Simulation summary

PBE gives a sheet of HfZrTiS6 a me* of 0.55 mₑ.
r2SCAN predicts that zinc-blende GaN (+3% biaxial strain in the (110) plane, other dimensions held) has a me* of 0.15 mₑ. As measured, unstrained GaN (zincblende, F-43m) has an electron mass of 0.15 m_e.
r²SCAN+D3(BJ) gives Ge2O3H2 in R-3, #148 (+0.75% shear strain between [11-20] and [1-100]) a me* of 0.88 mₑ.
PBE+D3(BJ) gives AgH4AsO4 in P2/m, #10 a me* of 0.66 mₑ.
mBJ predicts that MgZn2Se3 in Imm2, #44 has a me* of 0.22 mₑ.
PBEsol predicts that Pt3ZnO6 in Cmmm (+1.5% uniaxial strain along [100], other dimensions held) (remark: doubtful: the gap is so narrow that the bands may be inverted) has a me* of 0.62 mₑ.
PBEsol predicts that ZrPCl in P-4m2, #115 (at 2 GPa) has a me* of 0.19 mₑ.
LDA gives GaB4N3As2 in Cm, #8 (remark: doubtful) a me* of 0.53 mₑ.